Computed values

Crystal  System  Method  Remark  ΔE at s = 4.67 Å [meV per 5-atom cell]
monolayer Al$_{2}$Se$_{2}$Te in the α-In$_{2}$Se$_{3}$ structure with atomic sequence Se–Al–Se–Al–Te from bottom to top  the polar form is the one with its fourfold metal below, uniform polarization reversal at fixed lattice, starting with the fourfold metal below and sixfold above, s is the path length over all atoms  r2SCAN+rVV10  not checked against measurements  84.4